Calculated properties

Calculations on a Ga atom (bonded to 5 O; to 4 O without the defect; 2.45 Å from the defect) at interstitial H (charge -1; as a hydroxyl; nearest metals Ga at 2.4 Å, Ga at 2.6 Å, Zn at 2.9 Å, In at 2.9 Å and Zn at 3.0 Å) in amorphous form of InGaZnO4 with r²SCAN (remark: not checked against measurements; a learned potential made the glass; it may ionize in a larger cell; metals trap two of the electrons, and in HSE06 such forms are almost never as stable as charge +1; includes a lasting rearrangement of the glass; without the cell's charged background, about 0.2 eV higher per unit of positive charge; with the core hole its sign may differ) yield a Ga 1s binding energy shift without final-state effects, relative to the Ga average in the defect-free film of 0.24 eV and an initial-state contribution to the Ga 1s binding energy shift, referenced to the same atom with no defect present of 0.09 eV.